Computed values

1. Pt(111)/ZnTiO₃(10-14): r2SCAN+rVV10 shortest interatomic distance across the interface 1.97 angstrom, interface dipole potential 0.364 eV
2. ZrRh₃(100)/BaCu₂O₂(001), coincidence cell 2: r2SCAN+rVV10 shortest interatomic distance across the interface 2.06 angstrom, interface dipole potential 2.65 eV
3. Fm-3m Rh(110) on Pnma LaGaO3(001): r2SCAN+rVV10 shortest interatomic distance across the interface 1.97 angstrom, interface dipole potential 0.137 eV
4. I4/mmm ZrAl3(001) on I4/mmm Sr3Ti2O7(001): r2SCAN+rVV10 shortest interatomic distance across the interface 2.07 angstrom, interface dipole potential 2.90 eV
5. VB₂(10-12)/BaS₃(001): r2SCAN+rVV10 shortest interatomic distance across the interface 1.87 angstrom, interface dipole potential -0.881 eV
6. CuMnAs(100)/SrZn₂As₂(0001): r2SCAN+rVV10 shortest interatomic distance across the interface 2.53 angstrom, interface dipole potential 0.169 eV
7. TiSi₂(010) [Cmcm]/Mo₂N(101): r2SCAN+rVV10 shortest interatomic distance across the interface 2.40 angstrom, contact potential V_c 0.621 eV
8. YB₁₂(100)/Si(100): r2SCAN+rVV10 shortest interatomic distance across the interface 2.18 angstrom, interface dipole potential 0.527 eV
9. LiNbO₂(0001)/AgLaOS(001): r2SCAN+rVV10 shortest interatomic distance across the interface 2.27 angstrom, interface dipole potential -1.91 eV
10. P-3m1 Sc2C(01-11) on P4/ncc Sr3SiO5(101): r2SCAN+rVV10 shortest interatomic distance across the interface 1.94 angstrom, interface dipole potential 1.88 eV
11. LaMg(100)/InGa₃N₄(010) [wurtzite (11-20)]: r2SCAN+rVV10 shortest interatomic distance across the interface 2.21 angstrom, interface dipole potential -1.94 eV
12. Mg(0001)/SiC₂N₄(111): r2SCAN+rVV10 shortest interatomic distance across the interface 2.14 angstrom
13. CuAu₃(100)/YCuS₂(100): r2SCAN+rVV10 shortest interatomic distance across the interface 2.28 angstrom, interface dipole potential 0.631 eV
14. TiB₂(0001)/GeF₂(101): r2SCAN+rVV10 shortest interatomic distance across the interface 2.03 angstrom, interface dipole potential -0.279 eV
15. TaMoN(001)/hexagonal CdS(11-20): r2SCAN+rVV10 shortest interatomic distance across the interface 2.62 angstrom, interface dipole potential -1.94 eV
16. Ir₂Si(010)/Sr₂GeSe₄(010), coincidence cell 2: r2SCAN+rVV10 shortest interatomic distance across the interface 2.50 angstrom, interface dipole potential 2.15 eV